Calculated properties

HgSbO3 (P41212) (temperature: 300) was studied in Boltzmann equation in r²SCAN, where its average κ_L (r2SCAN, 300 K) equals 1.18 W/(m K), its smallest eigenvalue of the κ_L tensor at 300 K (r2SCAN-BTE) equals 1.05 W/(m K), its anisotropy factor κ_lat(max)/κ_lat(min) at T = 300 K from the BTE with the r2SCAN meta-GGA equals 1.37, its mean phonon Γ/ω (r2SCAN, 300 K) equals 5.4 % and its proportion of κ_L due to wave-like phonon tunnelling at 300 K (Boltzmann equation, r2SCAN) equals 43.07 %.

CuAl3As2Te2 (P-4m2) (temperature: 300) was studied in Boltzmann equation in r²SCAN, where its average κ_L (r2SCAN, 300 K) equals 14.3 W/(m K), its smallest eigenvalue of the κ_L tensor at 300 K (r2SCAN-BTE) equals 8.24 W/(m K), its anisotropy factor κ_lat(max)/κ_lat(min) at T = 300 K from the BTE with the r2SCAN meta-GGA equals 2.09, its mean ratio of phonon line width to phonon frequency at 300 K (DFT-BTE, r2SCAN) equals 0.59 % and its proportion of κ_L due to wave-like phonon tunnelling at 300 K (Boltzmann equation, r2SCAN) equals 0.39 %.

Within Boltzmann equation in r²SCAN, CaFe2O4-type BaDy2O4 (temperature: 300) is found to have an average κ_L (r2SCAN, 300 K) of 5.8 W/(m K), a smallest eigenvalue of the κ_L tensor at 300 K (r2SCAN-BTE) of 3.76 W/(m K), an anisotropy factor κ_lat(max)/κ_lat(min) at T = 300 K from the BTE with the r2SCAN meta-GGA of 2.41, a mean phonon Γ/ω (r2SCAN, 300 K) of 2.3 % and a proportion of κ_L due to wave-like phonon tunnelling at 300 K (Boltzmann equation, r2SCAN) of 7.00 %.

Within Boltzmann equation in r²SCAN, Cs4PbSi3 (P-43n) (temperature: 300) is found to have an average κ_L (r2SCAN, 300 K) of 0.23 W/(m K), a smallest eigenvalue of the κ_L tensor at 300 K (r2SCAN-BTE) of 0.23 W/(m K), an anisotropy factor κ_lat(max)/κ_lat(min) at T = 300 K from the BTE with the r2SCAN meta-GGA of 1.00, a mean ratio of phonon line width to phonon frequency at 300 K (DFT-BTE, r2SCAN) of 5.17 % and a proportion of κ_L due to wave-like phonon tunnelling at 300 K (Boltzmann equation, r2SCAN) of 46.95 %.

Sc2ZrO5 (scandium zirconium oxide) (Cmcm) (temperature: 300) was studied in Boltzmann equation in r²SCAN, where its average κ_L (r2SCAN, 300 K) equals 12.8 W/(m K), its smallest eigenvalue of the κ_L tensor at 300 K (r2SCAN-BTE) equals 10.27 W/(m K), its anisotropy factor κ_lat(max)/κ_lat(min) at T = 300 K from the BTE with the r2SCAN meta-GGA equals 1.41, its mean ratio of phonon line width to phonon frequency at 300 K (DFT-BTE, r2SCAN) equals 1.60 % and its proportion of κ_L due to wave-like phonon tunnelling at 300 K (Boltzmann equation, r2SCAN) equals 3.68 %.

NdMoN3 (neodymium molybdenum nitride) (Pna21) (temperature: 300) was studied in Boltzmann equation in r²SCAN, where its average κ_L (r2SCAN, 300 K) equals 5.23 W/(m K), its smallest eigenvalue of the κ_L tensor at 300 K (r2SCAN-BTE) equals 4.05 W/(m K), its anisotropy factor κ_lat(max)/κ_lat(min) at T = 300 K from the BTE with the r2SCAN meta-GGA equals 1.46, its mean phonon Γ/ω (r2SCAN, 300 K) equals 1.8 % and its proportion of κ_L due to wave-like phonon tunnelling at 300 K (Boltzmann equation, r2SCAN) equals 7.58 %.

Cs3AuSi4 (Pmmn) (temperature: 300) was studied in Boltzmann equation in r²SCAN, where its average κ_L (r2SCAN, 300 K) equals 0.52 W/(m K), its smallest eigenvalue of the κ_L tensor at 300 K (r2SCAN-BTE) equals 0.34 W/(m K), its anisotropy factor κ_lat(max)/κ_lat(min) at T = 300 K from the BTE with the r2SCAN meta-GGA equals 2.15, its mean ratio of phonon line width to phonon frequency at 300 K (DFT-BTE, r2SCAN) equals 5.22 % and its proportion of κ_L due to wave-like phonon tunnelling at 300 K (Boltzmann equation, r2SCAN) equals 13.06 %.

Within Boltzmann equation in r²SCAN, LaPtTaO6 (P312) (temperature: 300) is found to have an average κ_L (r2SCAN, 300 K) of 3.8 W/(m K), a smallest eigenvalue of the κ_L tensor at 300 K (r2SCAN-BTE) of 3.33 W/(m K), an anisotropy factor κ_lat(max)/κ_lat(min) at T = 300 K from the BTE with the r2SCAN meta-GGA of 1.20, a mean ratio of phonon line width to phonon frequency at 300 K (DFT-BTE, r2SCAN) of 2.01 % and a proportion of κ_L due to wave-like phonon tunnelling at 300 K (Boltzmann equation, r2SCAN) of 5.79 %.

Within Boltzmann equation in r²SCAN, Cs4Rb2Ti2O7 (P21/c) (temperature: 300) is found to have an average κ_L (r2SCAN, 300 K) of 0.57 W/(m K), a smallest eigenvalue of the κ_L tensor at 300 K (r2SCAN-BTE) of 0.54 W/(m K), an anisotropy factor κ_lat(max)/κ_lat(min) at T = 300 K from the BTE with the r2SCAN meta-GGA of 1.10, a mean ratio of phonon line width to phonon frequency at 300 K (DFT-BTE, r2SCAN) of 7.36 % and a proportion of κ_L due to wave-like phonon tunnelling at 300 K (Boltzmann equation, r2SCAN) of 42.07 %.

Within Boltzmann equation in r²SCAN, CdGe8S (R3m) (temperature: 300) is found to have an average κ_L (r2SCAN, 300 K) of 14.9 W/(m K), a smallest eigenvalue of the κ_L tensor at 300 K (r2SCAN-BTE) of 7.96 W/(m K), an anisotropy factor κ_lat(max)/κ_lat(min) at T = 300 K from the BTE with the r2SCAN meta-GGA of 2.30, a mean ratio of phonon line width to phonon frequency at 300 K (DFT-BTE, r2SCAN) of 0.77 % and a proportion of κ_L due to wave-like phonon tunnelling at 300 K (Boltzmann equation, r2SCAN) of 0.77 %.

RuOsBe2Ge2 (ruthenium osmium beryllium germanide) (P4mm) (temperature: 300) was studied in Boltzmann equation in r²SCAN, where its average κ_L (r2SCAN, 300 K) equals 20.1 W/(m K), its smallest eigenvalue of the κ_L tensor at 300 K (r2SCAN-BTE) equals 14.36 W/(m K), its anisotropy factor κ_lat(max)/κ_lat(min) at T = 300 K from the BTE with the r2SCAN meta-GGA equals 1.60, its mean ratio of phonon line width to phonon frequency at 300 K (DFT-BTE, r2SCAN) equals 0.53 % and its proportion of κ_L due to wave-like phonon tunnelling at 300 K (Boltzmann equation, r2SCAN) equals 0.42 %.

Within Boltzmann equation in r²SCAN, HfZr7O12S4 (P2221) (temperature: 300) is found to have an average κ_L (r2SCAN, 300 K) of 3.14 W/(m K), a mean phonon Γ/ω (r2SCAN, 300 K) of 3.6 % and a proportion of κ_L due to wave-like phonon tunnelling at 300 K (Boltzmann equation, r2SCAN) of 31.51 %.

Cs2PbSi (I-42d) (temperature: 300) was studied in Boltzmann equation in r²SCAN, where its average κ_L (r2SCAN, 300 K) equals 0.20 W/(m K), its smallest eigenvalue of the κ_L tensor at 300 K (r2SCAN-BTE) equals 0.19 W/(m K), its anisotropy factor κ_lat(max)/κ_lat(min) at T = 300 K from the BTE with the r2SCAN meta-GGA equals 1.06, its mean ratio of phonon line width to phonon frequency at 300 K (DFT-BTE, r2SCAN) equals 7.68 % and its proportion of κ_L due to wave-like phonon tunnelling at 300 K (Boltzmann equation, r2SCAN) equals 47.45 %.

AlTa3S6 (aluminum tantalum sulfide) (P6322) (temperature: 300) was studied in Boltzmann equation in r²SCAN (remark: without scattering by electrons), where its average κ_L (r2SCAN, 300 K) equals 18.2 W/(m K), its smallest eigenvalue of the κ_L tensor at 300 K (r2SCAN-BTE) equals 7.34 W/(m K) and its anisotropy factor κ_lat(max)/κ_lat(min) at T = 300 K from the BTE with the r2SCAN meta-GGA equals 3.21.

Within Boltzmann equation in r²SCAN, ZnBe4Te4Se (R3m) (temperature: 300) is found to have an average κ_L (r2SCAN, 300 K) of 28.1 W/(m K), a smallest eigenvalue of the κ_L tensor at 300 K (r2SCAN-BTE) of 16.97 W/(m K), an anisotropy factor κ_lat(max)/κ_lat(min) at T = 300 K from the BTE with the r2SCAN meta-GGA of 1.99 and a mean ratio of phonon line width to phonon frequency at 300 K (DFT-BTE, r2SCAN) of 0.40 %.

PbTa2O6 (lead tantalum oxide) (Pnma) (temperature: 300) was studied in Boltzmann equation in r²SCAN, where its average κ_L (r2SCAN, 300 K) equals 2.75 W/(m K), its smallest eigenvalue of the κ_L tensor at 300 K (r2SCAN-BTE) equals 1.69 W/(m K), its anisotropy factor κ_lat(max)/κ_lat(min) at T = 300 K from the BTE with the r2SCAN meta-GGA equals 2.71, its mean phonon Γ/ω (r2SCAN, 300 K) equals 3.2 % and its proportion of κ_L due to wave-like phonon tunnelling at 300 K (Boltzmann equation, r2SCAN) equals 24.10 %.

CaB2C2 (I4/mcm) (temperature: 300) was studied in Boltzmann equation in r²SCAN, where its average κ_L (r2SCAN, 300 K) equals 35.0 W/(m K), its smallest eigenvalue of the κ_L tensor at 300 K (r2SCAN-BTE) equals 15.68 W/(m K), its anisotropy factor κ_lat(max)/κ_lat(min) at T = 300 K from the BTE with the r2SCAN meta-GGA equals 2.85, its mean ratio of phonon line width to phonon frequency at 300 K (DFT-BTE, r2SCAN) equals 0.51 % and its proportion of κ_L due to wave-like phonon tunnelling at 300 K (Boltzmann equation, r2SCAN) equals 1.09 %.

Within Boltzmann equation in r²SCAN, AlCl3 (Fddd) (temperature: 300) is found to have an average κ_L (r2SCAN, 300 K) of 4.3 W/(m K), a smallest eigenvalue of the κ_L tensor at 300 K (r2SCAN-BTE) of 2.87 W/(m K), an anisotropy factor κ_lat(max)/κ_lat(min) at T = 300 K from the BTE with the r2SCAN meta-GGA of 1.82, a mean ratio of phonon line width to phonon frequency at 300 K (DFT-BTE, r2SCAN) of 2.14 % and a proportion of κ_L due to wave-like phonon tunnelling at 300 K (Boltzmann equation, r2SCAN) of 8.78 %.

Pd2PtS3 (palladium platinum sulfide) (P42/mmc) (temperature: 300) was studied in Boltzmann equation in r²SCAN, where its average κ_L (r2SCAN, 300 K) equals 33.9 W/(m K), its smallest eigenvalue of the κ_L tensor at 300 K (r2SCAN-BTE) equals 18.51 W/(m K), its anisotropy factor κ_lat(max)/κ_lat(min) at T = 300 K from the BTE with the r2SCAN meta-GGA equals 2.25, its mean ratio of phonon line width to phonon frequency at 300 K (DFT-BTE, r2SCAN) equals 0.32 % and its proportion of κ_L due to wave-like phonon tunnelling at 300 K (Boltzmann equation, r2SCAN) equals 0.33 %.

Within Boltzmann equation in r²SCAN, Lu4ZrGe2O12 (C2/m) (temperature: 300) is found to have an average κ_L (r2SCAN, 300 K) of 11.4 W/(m K), a smallest eigenvalue of the κ_L tensor at 300 K (r2SCAN-BTE) of 10.61 W/(m K), an anisotropy factor κ_lat(max)/κ_lat(min) at T = 300 K from the BTE with the r2SCAN meta-GGA of 1.17, a mean ratio of phonon line width to phonon frequency at 300 K (DFT-BTE, r2SCAN) of 1.41 % and a proportion of κ_L due to wave-like phonon tunnelling at 300 K (Boltzmann equation, r2SCAN) of 3.88 %.

YVO4 (I41/amd) (temperature: 300) was studied in Boltzmann equation in r²SCAN, where its average κ_L (r2SCAN, 300 K) equals 9.2 W/(m K), its smallest eigenvalue of the κ_L tensor at 300 K (r2SCAN-BTE) equals 8.10 W/(m K), its anisotropy factor κ_lat(max)/κ_lat(min) at T = 300 K from the BTE with the r2SCAN meta-GGA equals 1.42, its mean ratio of phonon line width to phonon frequency at 300 K (DFT-BTE, r2SCAN) equals 1.89 % and its proportion of κ_L due to wave-like phonon tunnelling at 300 K (Boltzmann equation, r2SCAN) equals 4.91 %. In experiments on it, the thermal conductivity is 9.6 W/(m K) (zircon, single crystal, along a, 300 K, undoped).

Within Boltzmann equation in r²SCAN, La2ScAlO6 (lanthanum scandium aluminum oxide) (P21/c) (temperature: 300) is found to have an average κ_L (r2SCAN, 300 K) of 4.7 W/(m K), a smallest eigenvalue of the κ_L tensor at 300 K (r2SCAN-BTE) of 4.12 W/(m K), an anisotropy factor κ_lat(max)/κ_lat(min) at T = 300 K from the BTE with the r2SCAN meta-GGA of 1.26, a mean ratio of phonon line width to phonon frequency at 300 K (DFT-BTE, r2SCAN) of 2.38 % and a proportion of κ_L due to wave-like phonon tunnelling at 300 K (Boltzmann equation, r2SCAN) of 12.47 %.

Cs4Sn2Br3Cl9 (P4mm) (temperature: 300) was studied in Boltzmann equation in r²SCAN, where its average κ_L (r2SCAN, 300 K) equals 0.39 W/(m K), its anisotropy factor κ_lat(max)/κ_lat(min) at T = 300 K from the BTE with the r2SCAN meta-GGA equals 1.18, its mean ratio of phonon line width to phonon frequency at 300 K (DFT-BTE, r2SCAN) equals 6.48 % and its proportion of κ_L due to wave-like phonon tunnelling at 300 K (Boltzmann equation, r2SCAN) equals 25.34 %.

Within Boltzmann equation in r²SCAN, GaGe8As (R3m) (temperature: 300) is found to have an average κ_L (r2SCAN, 300 K) of 42.4 W/(m K), a smallest eigenvalue of the κ_L tensor at 300 K (r2SCAN-BTE) of 37.80 W/(m K), an anisotropy factor κ_lat(max)/κ_lat(min) at T = 300 K from the BTE with the r2SCAN meta-GGA of 1.18, a mean ratio of phonon line width to phonon frequency at 300 K (DFT-BTE, r2SCAN) of 0.44 % and a proportion of κ_L due to wave-like phonon tunnelling at 300 K (Boltzmann equation, r2SCAN) of 0.53 %.